Computed values

low-density a-InGaZnO$_4$ (ρ = 4.75 g/cm³), Zn atom (neighbours O at 1.89, 1.93, 2.03 and 2.04 Å; nearest metal In at 2.90 Å; 4.15 Å from the defect) at interstitial H (charge 0; as H on metal; nearest metals In at 2.3 Å, In at 2.5 Å, In at 2.6 Å, Ga at 2.7 Å and In at 2.8 Å) by r²SCAN (remark: a learned potential made the glass; the structure isn't a minimum in HSE06; this form is never the stable one in HSE06) -> s-like net spin within the atom's PAW radius 0.004 electrons, spin-up minus spin-down p occupancy of the atom's PAW sphere 0.007 electrons, d spin density integrated over the atom's PAW sphere 0.004 electrons